DFT results

C10H8N2Se (P-1) by r2SCAN+rVV10 -> electron density-of-states effective mass 2.8 m₀, effective density of states in the conduction band at 300 K 1.2e+20 cm⁻³, energy separation between the two lowest conduction bands 0.11 eV, effective mass (holes) 4.4 m₀, density-of-states mass m$_{d}$* for holes 5.5 m₀, VB effective density of states at 300 K 3.2e+20 cm⁻³
Rb$_{4}$CaMn$_{3}$F$_{12}$ (Im$\bar{3}$m, No. 229) by r2SCAN+U -> electron density-of-states effective mass 0.50 m₀, effective density of states in the conduction band at 300 K 8.8e+18 cm⁻³, spacing of the two lowest conduction bands in the spin channel of the CBM 1.22 eV, effective mass (holes) 6.9 m₀, density-of-states mass m$_{d}$* for holes 12 m₀, VB effective density of states at 300 K 1.1e+21 cm⁻³
BaInIO$_{6}$ (P312, No. 149) by r²SCAN -> electron density-of-states effective mass 0.53 m₀, effective density of states in the conduction band at 300 K 9.8e+18 cm⁻³, energy separation between the two lowest conduction bands 3.11 eV, effective mass (holes) 7.8 m₀, density-of-states mass m$_{d}$* for holes 17 m₀, VB effective density of states at 300 K 1.8e+21 cm⁻³
CaRu2O6 (Pnma) by r²SCAN -> electron density-of-states effective mass 4.0 m₀, effective density of states in the conduction band at 300 K 2e+20 cm⁻³, spacing of the two lowest conduction bands in the spin channel of the CBM 0.00 eV, effective mass (holes) 3.6 m₀, density-of-states mass m$_{d}$* for holes 3.9 m₀, VB effective density of states at 300 K 2e+20 cm⁻³